## wurtzite GaN (P63mc), interstitial Mo, charge +1, spin 1/2, about C3v symmetry, nucleus: Ga with 4 N at 1.92 to 2.00 Å and 1 Mo at 2.69 Å, 2.69 Å from the atom with the most spin, mean of 3 alike
PBEsol on HSE06 geometries results
remark: the sign means little, as η is near 1
quadrupole coupling eQVzz/h of ⁶⁹Ga: -15.1 MHz

## adsorbed F on F-precovered (5.7 nm⁻²) Si-terminated PtSi(011) (cell axes ordered b < a < c), cell cross-section 1.58 nm^2
r²SCAN+rVV10//rev-vdW-DF2 results
remark: the same calculation in rev-vdW-DF2 missed its lab check on clean surfaces; the surface itself rearranges; the layer rearranges into a lower form than its reference
adsorption energy (negative if bound): -4.55 eV
change in adsorption energy from the clean surface (positive if weaker): 1.15 eV

## EtOH adsorbed on β-Si3N4(0001) with 6.0 Cl and 6.0 NH per nm², undissociated, 0.67 molecules/nm²
r²SCAN+rVV10 results
remark: at best metastable, as a reacted form is lower in r2SCAN+rVV10
deformation energy of the surface: 0.01 eV
deformation energy of the adsorbate: 0.00 eV
interaction energy of the deformed adsorbate and surface: -0.29 eV
nonlocal dispersion term of the adsorption energy: -0.16 eV

## (2×1)-reconstructed Si0.5Ge0.5(100) surface with each dimer atom terminated by one hydrogen atom, etch step (*Ge)(*Si)GeF2 + HF(g) → (*Si)GeF3 + *GeH (HF breaking the Ge-Ge back bond; once the site has reacted with 1 HF), at the Ge coordinated before reaction to two F (1.75, 1.77 Å), one Si (2.39 Å) and one Ge (2.43 Å), the 2.43 Å bond breaking, 1.22 nm² cell
r²SCAN+rVV10 results
remark: its k-points omit Γ, so the gap may be too wide; one random arrangement of the alloy
highest occupied level of the slab (before the step, relative to vacuum): -5.43 eV
lowest unoccupied level of the slab (before the step, relative to vacuum): -3.69 eV

## (101) α-cristobalite SiO2 bearing 4.9 OCH3 groups per nm², etch step (*O)3Si(OCH3) + HF(g) + NH3(g) → (*O)3SiF + CH3OH(g) + NH3(g) (HF replacing OCH3, with NH3 as the proton's relay), supercell cross-section 1.63 nm²
rev-vdW-DF2//r²SCAN+rVV10 results
remark: not checked against measurements
co-adsorption energy of both molecules before reaction (negative if bound): -1.06 eV
reaction energy (from the separated reactants to the separated products): -0.23 eV
reaction energy (from the separated reactants to the adsorbed products, before desorption): -1.01 eV
desorption energy of both gaseous products: 0.78 eV

## amorphous InGaZnO4 with 6.9 OH per nm², band of the O-H stretch of OH bonded to two Zn (one mode per cell) at the reacting site before the step O-H* + AlMe3 → O-AlMe2* + CH4, 1.2 nm² cell
DFT (PBEsol) results
remark: not checked against measurements; one small patch, and a learned potential made the glass
infrared intensity (per cell, field normal to the surface): 15 km/mol

## hydroxylated hexagonal La2O3(0001) with a surface OH concentration of 10.0 × 10¹⁴ cm⁻², reaction O-H* + TiCl4 → O-TiCl3* + HCl (first ligand exchange), periodic surface cell, 1.20 nm²
r²SCAN+rVV10 results
remark: the saddle covers only part of the step
H-Cl distance at the transition state (a bond that the reaction forms): 1.90 Å
Ti-O distance at the transition state (a bond that the reaction forms): 1.68 Å
O-H distance at the transition state (a bond that the reaction breaks): 1.02 Å
Ti-Cl distance at the transition state (a bond that the reaction breaks): 3.71 Å
lower bound on the transition state's imaginary frequency: 61 cm-1

## Ti on Ga's site with added H near the interface of amorphous Al2O3 on β-Ga2O3(-201), site 2.3 Å deep in the β-Ga2O3 layer from interface 1
HSE06 hybrid DFT results
remark: one site in one model; a metastable level; its depth differs with its charge; not checked against measurements
transition level above valence band of β-Ga2O3 (0/-1): 4.05 eV

## conversion of surface-bound CH3CH2OH to surface-bound CH3CHOH and one H adatom on Rh(111) with acac preadsorbed at an areal density of 1.9 nm⁻², 1.57 nm² cell, acac: acetylacetonate
optB88-vdW//rev-vdW-DF2 results
remark: the same calculation in rev-vdW-DF2 missed its lab check on clean surfaces' barriers
activation barrier from the adsorbed reactant: 0.96 eV
reverse activation barrier from the separately adsorbed products: 0.64 eV

## Re (0001) surface, no adsorbates, etch step CHF3(g) → CHF2 (on 3 Re) + F (on 1 Re) (CHF3 breaking its C-F bond), 1.05 nm^2 surface supercell
RPBE//r²SCAN+rVV10 results
remark: not checked against measurements
adsorption energy before reaction (negative if bound): 0.20 eV
reaction energy (from the separated reactants to the product): 0.27 eV
energy of the same dissociation (from the separated reactants to its lowest product found, which may be bonded otherwise than in the equation): 0.21 eV

## amorphous In-Ga oxide (In:Ga = 2:1), Ga atom (bonded to 4 O; 2.80 Å from the defect) at interstitial H (charge -1; as a hydroxyl; nearest metals In at 2.6 Å, In at 2.6 Å, Ga at 2.8 Å, Ga at 2.9 Å and In at 2.9 Å)
LAK on r²SCAN geometries results
remark: such values missed their lab check; a learned potential made the glass; it may ionize in a larger cell; metals trap two of the electrons, and in HSE06 such forms are almost never as stable as charge +1; includes a lasting rearrangement of the glass
quadrupole coupling C_Q of ⁷¹Ga: -11.8 MHz

## sinoite (N2OSi2), Sb on the Si site (Sb_Si), overall spin moment 0 μB when the defect charge is +1, 1 μB when it is 0
DD-r²SCAN results
remark: such values missed their lab check
vertical emission energy if radiative (electron capture at charge +1): 2.10 eV
vertical photoionization energy (electron release from charge 0): 5.92 eV
vertical emission energy if radiative (hole capture at charge 0): 2.12 eV
vertical photoionization energy (hole release from charge +1): 5.95 eV